GGA-PBEsol predicts that ordered InP₀.₅Sb₀.₅ (space group #160) (external pressure of 4 GPa) (remark: doubtful) has a DOS within ~0.2 eV of E_F of 0.036 states/eV per atom.

r²SCAN predicts that CdFeMnO₄ (space group #62) has a maximum local spin moment of 4.080 μ_B.

r²SCAN gives LaNi₂Si (space group #166) ([0001], [112̄0] shear strain component = +1.12%) an average distance from each atom to its closest neighbor of 2.508 Å, a min. Si–1NN distance of 2.348 Å and a longest center-to-vertex distance in the Si coordination polyhedron of 2.352 Å.

SevenNet-0 (machine-learned potential) predicts that mercuric sulfate (space group #216) (remark: without LO-TO splitting) has a top zone-centre optical mode of 1020 cm⁻¹.

r²SCAN predicts that O₆Sr₂TiZr (space group #225) has a computed VBM–CBM gap of 3.0 eV.

r²SCAN+rVV10 gives AlNi₂ (space group #164) (under uniaxial strain of +4.5% in the [112̄0] direction) a volume of 11 Å³/atom.

PET-MAD-S 1.6 (machine-learned potential) gives Li₂NbO₆Ta (space group #148) (-4.5% biaxial strain parallel to (112̄0)) a volume of 10 Å³/atom.

PBEsol+U gives AlAsClCu (space group #160) (-1.2% biaxial strain parallel to (0001)) a computed smallest valence-to-conduction band gap at the same k-point of 1.314 eV.

r²SCAN predicts that AlAs₂Ga₃Sb₂ (space group #25) (+1% biaxial strain parallel to (100)) has a strain energy per atom of 2.051 meV per atom and a mean in-plane stress (negative in compression) of 1.322 GPa.

GGA-PBE gives AlAsGaSb (space group #156) a volume of 27 Å³/atom.

GLLB-SC predicts that tantalum(V) oxide (space group #65) (under uniaxial strain of +1.6% in the [100] direction) (remark: doubtful) has an average electron effective mass of 0.54 m₀.

rigid-ion Morse (force field) predicts that ordered Ba₀.₈Ca₀.₂O (space group #139) has a lowest zone-centre optic mode frequency (negative when imaginary) of -103.6 cm⁻¹.